First-principles data

[r2SCAN+D3(BJ)] Cd2Ga2S5 (space group P-3m1, trigonal), cell parameters taken from Mg2Ga2S5: lowest optical phonon at the zone centre (negative if imaginary) = 38.65 cm⁻¹
[DFT-HSE06] BaSrMo2O8 (space group Pm, monoclinic), biaxially strained by +1.6% in the (100) plane: lowest optical phonon at the zone centre (negative if imaginary) = 28.85 cm⁻¹